Simulation summary

a collision-limit estimate on ωB97M(2)//PBE0-D3(BJ) run on gas-phase reaction ScCl2(OSiMe3) → ScCl2 + OSiMe3 (remark: not checked against measurements) finished: log10 k∞ (s⁻¹), upper bound, 200 °C = -43.6, log10 k∞ (s⁻¹), upper bound, 300 °C = -32.7, log10 k∞ (s⁻¹), upper bound, 400 °C = -25.0
DFT (PBEsol) run on titanium(III) nitride (Fm-3m), [11-2]-oriented open step on the nitrogen-terminated (111) face, unreconstructed, one layer high, from the vicinal (375) surface with terraces 7.4 Å wide, second lowest-energy edge termination in PBEsol at midway chemical potentials, whose least coordinated atom is N with 2 neighbours, stoichiometric finished: broken-bond count per step-edge repeat length (terrace contribution subtracted, neighbour cut-off 2.53 Å) = 2, periodicity L along the step direction = 5.16 angstrom, height difference between adjacent terraces = 2.43 angstrom
B2GP-PLYP-D3(BJ)//ωB97X-D3(BJ) run on gas-phase dissociative ionization e⁻ + Sn(vinyl)2 → Sn(vinyl)⁺ + C2H3 + 2 e⁻ (remark: not checked against measurements) finished: thermochemical onset at 0 K = 9.51 eV
r²SCAN+rVV10 run on 4-cation-layer α-Al2O3(10-10) slab (corundum, R-3c) in vacuum, orientation given in the axes of a 4.8 × 4.8 × 13.0 Å cell, both faces clean (remark: not checked against measurements; the film left that phase as it relaxed, and what it became depends on the search) finished: average Bader charge on the cations of cation plane 1, counting inwards from the surface (mean of the two sides) = 2.49 e, average Bader charge on the cations of cation plane 2, counting inwards from the surface (mean of the two sides) = 2.51 e
r2SCAN meta-GGA run on In-Ga-Zn oxide (amorphous, 3:1:2 metal atomic ratio), H atom (of a hydroxyl; nearest O at 0.979 and 1.80 Å; its O has Zn at 2.14 Å (which has 5 O), In at 2.15 Å (6 O), In at 2.57 Å (6 O)) at interstitial H (charge +1; as a hydroxyl; nearest metals Zn at 2.4 Å, In at 2.5 Å, In at 2.7 Å, Ga at 3.0 Å and In at 3.0 Å) (remark: such values missed their lab check, which had only other elements; a learned potential made the glass) finished: ²H NMR quadrupolar coupling parameter C_Q = 0.251 MHz, quadrupolar asymmetry parameter ηQ = 0.04
HSE06 on r²SCAN geometries run on amorphous In-Ga-Zn oxide (In:Ga:Zn = 1:2:1), O atom (bonded to 2 In, 1 Ga and 1 Zn; 2.93 Å from the defect) at an O vacancy holding one H (charge +1; as H on metal; the missing O was bonded to 1 Ga and 3 Zn; nearest metals Zn at 1.7 Å, Zn at 1.9 Å, Zn at 2.1 Å, Ga at 2.7 Å and In at 3.5 Å) (remark: such values missed their lab check; a learned potential made the glass) finished: ¹⁷O NMR quadrupolar coupling parameter C_Q = -2.34 MHz
r²SCAN+rVV10 run on Si-doped monoclinic Hf0.5Zr0.5O2 (P21/c) with 6.25% of cation sites substituted, +1% biaxial strain relative to the polar phase's (111) plane, lowest-energy orientation for this phase, one Hf15Zr15Si2O64 SQS cell (remark: the monoclinic phase is strongly distorted) finished: ECN(O) = 2.9, mean bond length around O = 2.074 angstrom
HSE06 hybrid DFT run on GeAsSe (Pnna), Ru_i, atoms exchanged with reservoirs of the pure elements (remark: a lower state may be missing; a hybrid suits this metal reservoir poorly; not checked against measurements) finished: defect formation energy with EF halfway between the VBM and CBM = 1.57 eV, ground-state defect charge for EF − EV = Eg/2 = 0.00 e, defect formation energy at the valence band maximum (q = +2) = -0.02 eV, defect formation energy at the valence band maximum (q = +1) = 0.69 eV, defect formation energy at the valence band maximum (q = 0) = 1.57 eV, defect formation energy at the valence band maximum (q = -1) = 3.28 eV
ωB97M-V//ωB97X-D3(BJ) run on gaseous (SiH2O)3, name: cyclotrisiloxane finished: change in cation energy upon geometry optimization from the neutral structure = -0.17 eV
ωB97M-V//ωB97X-D3(BJ) run on the gas-phase silylation AlH(CH3)2 + SiH2Cl2 → AlH(SiHCl2)(CH3) + CH4 (remark: not checked against measurements) finished: Δ‡H at 298 K (singlet PES, referenced to separated reactants) = 131.1 kJ/mol
HSE06 hybrid DFT run on O vacancy with 2 neighboring O replaced by 2 N, near the a-HfO2/a-In2O3 interface, 0.6 Å into the a-In2O3 from interface 1 (remark: one site in one model; one charge is only metastable; the glass itself may hold the carrier; includes a wider rearrangement of the stack; an unsure charge correction; this method missed its lab check) finished: trap energy ET − EV for the +2/+1 transition, with respect to the a-In2O3 valence band = 2.71 eV, trap energy ET − EV for the +2/0 transition, with respect to the a-In2O3 valence band = 2.69 eV
r2SCAN meta-GGA run on melt-quenched amorphous InGaZnO4 (quench rate 270 K/ps), Zn atom (bonded to 4 O; 3.57 Å from the defect) at an O vacancy holding one H (charge +1; as H on metal; the missing O was bonded to 1 In, 1 Ga and 1 Zn; nearest metals Ga at 2.0 Å, In at 2.1 Å, Zn at 2.7 Å, In at 3.1 Å and Ga at 3.4 Å) (remark: not checked against measurements; a learned potential made the glass; without the cell's charged background, about 0.2 eV higher per unit of positive charge; with the core hole its sign may differ) finished: initial-state Zn 1s binding energy relative to the average for zinc in the defect-free film = 0.03 eV, initial-state ΔBE(Zn 1s) vs. the same atom without the defect = 0.05 eV